compound  symmetry  case  experiment  theory  remark  result
Si2STeSe2  Cm  -  -  optPBE-vdW  -  V/N 31.2 Å³ per atom
orthorhombic Ta₃Nb₂Mo  Cmmm  -  -  MACE-MPA-0 (machine-learned potential)  -  transverse elastic wave velocity in the polycrystal 1.684 km/s; θD from the mean sound velocity 217.8 K
Cd5S3Te2  I-4m2  -  -  Stillinger-Weber (force field)  without LO-TO splitting  maximum zone-center phonon frequency (no LO-TO splitting) 374 1/cm
hexagonal HfZrCSe  P6₃mc  -  -  OFR2  -  electronic density of states near the Fermi level (within about 0.2 eV) 0.189 states/eV per atom
Ba2Mg2SeS3  Pmm2  +2% uniaxial strain along [001], other dimensions held  -  DFT (r2SCAN)  -  lowest zone-center optical phonon frequency (negative if imaginary) 47.67 1/cm; ⟨ε∞⟩ 4.679; long-wavelength refractive index n∞ averaged over polarisation directions 2.163
rhombohedral HfSe₂  R3̄m  at 2 GPa  -  r²SCAN+D3(BJ)  -  V/N 24.3 Å³ per atom
trigonal YScAu₂Ge₂  P3m1  -  -  MACE-MPA-0 (machine-learned potential)  -  lowest zone-center optical phonon frequency (negative if imaginary) 69.38 1/cm
trigonal BeHg₇SSe₇  P3m1  -  -  DFT (r2SCAN)  -  formation energy -0.27 eV per atom
PbNbP2O8  C2/m  -  -  WC  doubtful: a missing or small moment may come from starting with too little spin, or none  electronic density of states near the Fermi level (within about 0.4 eV) 0.453 states/eV per atom
monoclinic Mg₂Al₃GaO₈  Cm  -  -  hybrid DFT (HSE06)  -  computed minimum vertical band gap 6.333 eV
tetragonal Mn₄Pd₃Cu  P4/mmm  -  -  DFT (r2SCAN)  not the ground state  crystal density 8.555 g/cm3; mean nearest-neighbour (NN) spacing 2.660 Å; a-axis lattice constant 2.998 Å; unit-cell parameter c 13.01 Å; mean bond length between the Cu site and its 8 nearest neighbours 2.604 Å
rocksalt ZnS  Fm3̄m  -  ZnS (phase not stated): band gap = 3.6 eV (bulk)  HISS  -  computed band gap 1.12 eV
GdCoSi3  Fmm2  -  -  DFT-PBEsol  -  magnetic moment per atom 1.37 μB per atom
rhombohedral Ba₂MgB₂O₆  R3̄m  -  -  HSE06+BSE  -  EB of the lowest-lying direct exciton 0.687 eV; refractive index n at 589 nm with electron-hole interaction 1.899
4H-SiC  P63mc  -1% biaxial strain in the (11-20) plane  -  DFT (r2SCAN)  -  E_strain 3.836 meV atom⁻¹; mean biaxial stress (tension positive) -5.932 GPa
orthorhombic InGa₃As₂Bi₂  Amm2  -  -  PET-MAD-S 1.6 (machine-learned potential)  -  G_Hill 27.26 GPa; E_Hill 68.82 GPa; νH 0.262; aggregate compressional wave velocity VP 3.625 km/s; transverse elastic wave velocity in the polycrystal 2.058 km/s; θD from the mean sound velocity 222.3 K